compound  method  remark  Em of the substitutional Br–Rh vacancy pair along [1-10] [eV]  Em of the substitutional Br–Rh vacancy pair along [33-2] [eV]  Em^[1-10] (Br interstitial/interstitialcy) [eV]  Em^[33-2] (Br interstitial/interstitialcy) [eV]
boundary diffusion of Br in fcc Rh along the Σ11 (113)[1-10] symmetric tilt boundary  PBEsol  the same calculation in r2SCAN missed its lab check  1.78  2.58  1.09  1.56